DFT results

Formula; Symmetry; Case; Functional; Remark; Result
ordered GaSb0.2As0.8; I-4; -; GFN1-xTB (tight binding); -; lowest optical phonon at the zone centre (negative if imaginary) 60.64 cm⁻¹
intermetallic SrMnSn; P4/nmm; -; HSE06 hybrid DFT; -; largest spin moment on one atom 4.336 μB
intermetallic Sc3Zr; Pm-3m; -; MACE-MPA-0 (machine-learned potential); -; volume 23.8 Å³ per atom
ZnHg2Cu3; P-3m1; -; DFT (PBEsol); -; lowest optical phonon at the zone centre (negative if imaginary) 55.72 cm⁻¹
NiAs-type AlP; P63/mmc; at 2 GPa; MACE-MPA-0 (machine-learned potential); -; lowest optical phonon at the zone centre (negative if imaginary) 162.2 cm⁻¹
Pt3GeSi2; Cm; -; HSE06 hybrid DFT; doubtful: it includes the strain energy of another functional's geometry; formation energy -0.46 eV per atom
iridium germanide Ir3Ge; I4/mcm; -; r²SCAN+SOC; -; formation energy -0.07 eV per atom
BaFeAsO6; P312; -; r2SCAN meta-GGA; not the ground state; volume 13.5 Å³ per atom